Simulation summary

[PET-MAD-S 1.6+D3(BJ) (machine-learned potential)] CdCl2 (P-4m2): ΔE relative to R-3m = 110.6 meV atom⁻¹
[vdW-DF-cx] HZO (HfZrO4) (#14) (remark: doubtful: it includes the strain energy of another functional's geometry): ΔE relative to R-3m = 16.47 meV atom⁻¹
[r2SCAN+rVV10] carbon (C) (#227): ΔE relative to R-3m = 61.30 meV atom⁻¹